DFT results

vacancy-ordered double perovskite Br$_{6}$K$_{2}$Ru, S incorporated on the Br sublattice, 1 in 24
functional: r²SCAN
spin polarisation near the Fermi level: -34.66 %
net spin moment of the cell: 7.268 μB
largest spin moment on one atom: 1.492 μB